DFT results

When mobile electrons in La3Si3Cl2 (C2/m, No. 12) is calculated with r2SCAN+SOC (remark: The undoped crystal's own electrons and holes change the coefficient by 10 μV/K or more up to 10²¹ per cm³ at 300 K, up to 10²¹ at 600 K and up to 10²¹ at 900 K, and the second set's often at heavier doping and lower temperature too. Those values hang on the overlap, and on giving electrons and holes the same relaxation time. r2SCAN can close a real gap. HSE06 gives these bands no gap), the peak thermoelectric power factor per relaxation time at 600 K is 1.6 ×10¹⁰ W/(m K² s) and the peak thermoelectric power factor per relaxation time at 900 K is 4.8 ×10¹⁰ W/(m K² s).
When mobile electrons in strontium bromide SrBr2 (Pnma, No. 62) is calculated with r2SCAN+SOC, the peak thermoelectric power factor per relaxation time at 300 K is 12 ×10¹⁰ W/(m K² s), the peak thermoelectric power factor per relaxation time at 600 K is 28 ×10¹⁰ W/(m K² s) and the peak thermoelectric power factor per relaxation time at 900 K is 40 ×10¹⁰ W/(m K² s).
We ran HSE06+SOC on holes in Mg2Zn3SeS4 (I-4m2) and found that its peak thermoelectric power factor per relaxation time at 300 K is 28 ×10¹⁰ W/(m K² s), its peak thermoelectric power factor per relaxation time at 600 K is 52 ×10¹⁰ W/(m K² s) and its peak thermoelectric power factor per relaxation time at 900 K is 69 ×10¹⁰ W/(m K² s).
When electrons in Y2SiO5 (Pnma) is calculated with HSE06+SOC, the peak thermoelectric power factor per relaxation time at 300 K is 7.6 ×10¹⁰ W/(m K² s), the peak thermoelectric power factor per relaxation time at 600 K is 14 ×10¹⁰ W/(m K² s) and the peak thermoelectric power factor per relaxation time at 900 K is 19 ×10¹⁰ W/(m K² s).
We ran r2SCAN+SOC on holes in PdGeS3 (C2/m) (remark: The undoped crystal's own electrons and holes change the coefficient by 10 μV/K or more up to 10¹⁸ per cm³ at 900 K, and the second set's often at heavier doping and lower temperature too. Those values hang on the gap, and on giving electrons and holes the same relaxation time. r2SCAN usually makes a gap too narrow. HSE06 gives these bands a gap of 2.22 eV) and found that its peak thermoelectric power factor per relaxation time at 300 K is 8.2 ×10¹⁰ W/(m K² s) and its peak thermoelectric power factor per relaxation time at 900 K is 31 ×10¹⁰ W/(m K² s).
We ran HSE06+SOC on electrons in MgSb4Se7 (C2/m) and found that its max. power factor/τ (Seebeck magnitude ≥ 100 μV/K, T = 900 K) is 20 ×10¹⁰ W/(m K² s).
We ran HSE06+SOC on mobile electrons in CsGa7 intermetallic (R-3m, No. 166) and found that its peak thermoelectric power factor per relaxation time at 300 K is 17 ×10¹⁰ W/(m K² s), its peak thermoelectric power factor per relaxation time at 600 K is 29 ×10¹⁰ W/(m K² s) and its peak thermoelectric power factor per relaxation time at 900 K is 35 ×10¹⁰ W/(m K² s).
We ran r2SCAN+SOC on mobile electrons in CsSnPS4 (Pnma, No. 62) and found that its peak thermoelectric power factor per relaxation time at 300 K is 16 ×10¹⁰ W/(m K² s), its peak thermoelectric power factor per relaxation time at 600 K is 25 ×10¹⁰ W/(m K² s) and its peak thermoelectric power factor per relaxation time at 900 K is 32 ×10¹⁰ W/(m K² s).